SrCuTexS1−xF (x = 0.733) (space group P4/nmm), random alloy by r2SCAN -> mixing energy per atom (ΔE_mix) 8.3 meV/atom, alloy interaction parameter 0.169 eV per shared site, density 5.73 g/cm3, (V − V_Vegard)/V_Vegard 0.7 %
FexAl1−xBO3 (x = 0.5) (space group R-3c), random alloy by r²SCAN+U -> mixing energy per atom (ΔE_mix) 9.5 meV/atom, alloy interaction parameter 0.189 eV per shared site, spin magnetisation per atom 0.00 μB/atom, density 3.93 g/cm3, (V − V_Vegard)/V_Vegard 0.2 %
CaZn1.2Ni3.8 (space group P6/mmm), random alloy by r2SCAN -> mixing energy per atom (ΔE_mix) -50.0 meV/atom, alloy interaction parameter -0.329 eV per shared site, spin magnetisation per atom 0.16 μB/atom, density 6.75 g/cm3, (V − V_Vegard)/V_Vegard -1.4 %
BaAgP0.5Sb0.5 (space group P63/mmc), random alloy by r²SCAN+rVV10 -> mixing energy per atom (ΔE_mix) 21.2 meV/atom, alloy interaction parameter 0.254 eV per shared site, density 6.25 g/cm3, (V − V_Vegard)/V_Vegard 0.5 %
BaxSr1−xMoO4 (x = 0.1) (space group I41/a), random alloy by r2SCAN -> mixing energy per atom (ΔE_mix) 2.5 meV/atom, alloy interaction parameter 0.167 eV per shared site, density 4.71 g/cm3, (V − V_Vegard)/V_Vegard 0.0 %
Fe0.75Cu2.25Sn (space group P63/mmc), random alloy by r2SCAN -> mixing energy per atom (ΔE_mix) 65.5 meV/atom, alloy interaction parameter 0.466 eV per shared site, spin magnetisation per atom 0.52 μB/atom, density 8.90 g/cm3, (V − V_Vegard)/V_Vegard 0.7 %
PbxBa1−xTe (x = 0.257) (space group Fm-3m), random alloy by r²SCAN+rVV10 -> mixing energy per atom (ΔE_mix) 24.1 meV/atom, alloy interaction parameter 0.252 eV per shared site, density 5.75 g/cm3, (V − V_Vegard)/V_Vegard 0.4 %
Hf(S1−xOx)2 (x = 0.372) (space group P-3m1), random alloy by r²SCAN+rVV10 -> mixing energy per atom (ΔE_mix) 26.6 meV/atom, alloy interaction parameter 0.171 eV per shared site, density 6.20 g/cm3, (V − V_Vegard)/V_Vegard 9.3 %